Calculated properties

compound & symmetry & theory & result \\
\hline
orthorhombic YAu₄In & Cmmm, orthorhombic & r2SCAN meta-GGA & mean Bader basin volume (Y) 13.8 Å³; mean Bader basin volume (Au) 22.0 Å³; mean Bader basin volume (In) 16.9 Å³ \\
tetragonal Ti₂MnNiRh₂Al₂ & P4̄m2, tetragonal & r2SCAN meta-GGA & mean Bader basin volume (Ti) 9.1 Å³; mean Bader basin volume (Mn) 14.9 Å³; mean Bader basin volume (Ni) 15.4 Å³; mean Bader basin volume (Rh) 22.1 Å³; mean Bader basin volume (Al) 6.5 Å³ \\
tetragonal Na₃WO₄Cl & P4/nmm, tetragonal & r2SCAN meta-GGA & mean Bader basin volume (Na) 8.6 Å³; mean Bader basin volume (W) 11.9 Å³; mean Bader basin volume (O) 19.2 Å³; mean Bader basin volume (Cl) 33.2 Å³ \\
tetragonal NiPt₂Cu & P4/mmm, tetragonal & r2SCAN meta-GGA & mean Bader basin volume (Ni) 10.1 Å³; mean Bader basin volume (Pt) 16.6 Å³; mean Bader basin volume (Cu) 9.9 Å³ \\
hexagonal K₂GeSi₃O₉ & P6₃/m, hexagonal & r2SCAN meta-GGA & mean Bader basin volume (K) 19.1 Å³; mean Bader basin volume (Ge) 5.8 Å³; mean Bader basin volume (Si) 2.8 Å³; mean Bader basin volume (O) 15.2 Å³ \\
orthorhombic ScMn₁₀Si₂ & Cmcm, orthorhombic & r2SCAN meta-GGA & mean Bader basin volume (Sc) 11.6 Å³; mean Bader basin volume (Mn) 13.8 Å³; mean Bader basin volume (Si) 16.7 Å³ \\
trigonal CaAg₃Zn₈ & P3m1, trigonal & r2SCAN meta-GGA & mean Bader basin volume (Ca) 12.8 Å³; mean Bader basin volume (Ag) 19.7 Å³; mean Bader basin volume (Zn) 15.1 Å³ \\
monoclinic Mg₃InSn & P2₁/m, monoclinic & r2SCAN meta-GGA & mean Bader basin volume (Mg) 9.3 Å³; mean Bader basin volume (In) 45.4 Å³; mean Bader basin volume (Sn) 43.7 Å³ \\
tetragonal SrTiN₂ & P4/nmm, tetragonal & r2SCAN meta-GGA & mean Bader basin volume (Sr) 17.5 Å³; mean Bader basin volume (Ti) 7.9 Å³; mean Bader basin volume (N) 16.3 Å³ \\
rhombohedral Sr₄N₂AtBr & R3̄m, rhombohedral & r2SCAN+rVV10 & mean Bader basin volume (Sr) 19.4 Å³; mean Bader basin volume (N) 23.6 Å³; mean Bader basin volume (At) 45.6 Å³; mean Bader basin volume (Br) 36.6 Å³ \\
orthorhombic RaCeO₃ & Imma, orthorhombic & r2SCAN meta-GGA & mean Bader basin volume (Ra) 27.5 Å³; mean Bader basin volume (Ce) 15.4 Å³; mean Bader basin volume (O) 15.3 Å³ \\
triclinic C₁₂H₈AgAsF₆N₄S & P1̄, triclinic & r2SCAN+rVV10 & mean Bader basin volume (F) 14.9 Å³ \\
Co4PdSe8 & F-43m & r2SCAN meta-GGA & mean Bader basin volume (Co) 10.3 Å³; mean Bader basin volume (Pd) 20.9 Å³; mean Bader basin volume (Se) 23.2 Å³ \\
monoclinic RaPb₂O₂Te & P2₁/m, monoclinic & r2SCAN+rVV10 & mean Bader basin volume (Ra) 29.9 Å³; mean Bader basin volume (Pb) 27.9 Å³; mean Bader basin volume (O) 15.6 Å³; mean Bader basin volume (Te) 46.8 Å³ \\
monoclinic TlV₂Cl₆ & C2/m, monoclinic & r2SCAN+U+rVV10 & mean Bader basin volume (Tl) 32.5 Å³; mean Bader basin volume (V) 10.2 Å³; mean Bader basin volume (Cl) 29.9 Å³ \\
Cu3Au-type NiPt₃ & - & r2SCAN meta-GGA & mean Bader basin volume (Ni) 9.8 Å³; mean Bader basin volume (Pt) 15.8 Å³ \\